Calculated properties

Crystal; Symmetry; Case; Method; Remark; Result
cubic Co2GaGe; Fm-3m; +2.25% [111] uniaxial strain; PBEsol; -; "orbital contribution to the magnetic moment of the most magnetic element 0.024 μB; energy relative to the unstrained structure 2.559 meV/atom; applied uniaxial stress (σ > 0 for tension) 2.985 GPa"
inverse Heusler Fe2CoSi; F-43m; +2% biaxial strain in the (001) plane; LDA; -; "orbital contribution to the magnetic moment of the most magnetic element 0.027 μB; energy relative to the unstrained structure 6.502 meV/atom; direction-averaged in-plane stress σip (positive for tension) 5.589 GPa"
tetragonal VAu5As; P4/mmm; -; LDA; not the ground state; "orbital contribution to the magnetic moment of the most magnetic element 0.079 μB; Poisson's ratio (Hill) 0.397; longitudinal wave velocity of the polycrystalline aggregate 3.523 km s⁻¹; shear sound speed (polycrystalline) 1.455 km s⁻¹; elastic Debye temperature θD 189.0 K"
tetragonal Y2FeAu; P4/mmm; (001) biaxial strain, ε∥ = +1.5%, ε⊥ = 0; r²SCAN; doubtful; "orbital contribution to the magnetic moment of the most magnetic element 0.038 μB; energy relative to the unstrained structure 5.590 meV/atom; direction-averaged in-plane stress σip (positive for tension) 2.535 GPa"
tetragonal TaMn2Ga; P4/mmm; biaxially strained by +2.4% in the (001) plane; PBEsol; -; "orbital contribution to the magnetic moment of the most magnetic element 0.040 μB; energy relative to the unstrained structure 11.49 meV/atom; direction-averaged in-plane stress σip (positive for tension) 6.003 GPa"
tetragonal VMn2Si; P4/mmm; -; WC; -; orbital contribution to the magnetic moment of the most magnetic element 0.015 μB
cubic MnRuRhGe; F-43m; biaxially strained by -1% in the (001) plane; LDA; -; "orbital contribution to the magnetic moment of the most magnetic element 0.043 μB; energy relative to the unstrained structure 2.591 meV/atom; direction-averaged in-plane stress σip (positive for tension) -3.073 GPa"
hexagonal CrIr3; P63/mmc; under uniaxial strain of +2.25% in the [0001] direction, other dimensions fixed; r²SCAN; doubtful; "orbital contribution to the magnetic moment of the most magnetic element 0.074 μB; energy relative to the unstrained structure 12.38 meV/atom; applied uniaxial stress (σ > 0 for tension) 11.97 GPa"
cubic CrRh3; Pm-3m; (001) biaxial strain, ε∥ = +2%, ε⊥ = 0; LDA; -; "orbital contribution to the magnetic moment of the most magnetic element -0.008 μB; energy relative to the unstrained structure 20.73 meV/atom; direction-averaged in-plane stress σip (positive for tension) 12.17 GPa"
tetragonal FePtNi2; P4/mmm; -; PBEsol; -; "orbital contribution to the magnetic moment of the most magnetic element 0.074 μB; Poisson's ratio (Hill) 0.301; longitudinal wave velocity of the polycrystalline aggregate 5.420 km s⁻¹; shear sound speed (polycrystalline) 2.893 km s⁻¹; elastic Debye temperature θD 420.9 K"
tetragonal CrFe5Al2; I4/mmm; -; LDA; -; "orbital contribution to the magnetic moment of the most magnetic element 0.018 μB; Poisson's ratio (Hill) 0.286; longitudinal wave velocity of the polycrystalline aggregate 7.217 km s⁻¹; shear sound speed (polycrystalline) 3.952 km s⁻¹; elastic Debye temperature θD 597.1 K"
MnPd2In; Fm-3m; +3% biaxial strain in the (001) plane, other dimensions held; LDA; -; "orbital contribution to the magnetic moment of the most magnetic element 0.023 μB; energy relative to the unstrained structure 25.41 meV/atom; direction-averaged in-plane stress σip (positive for tension) 8.677 GPa"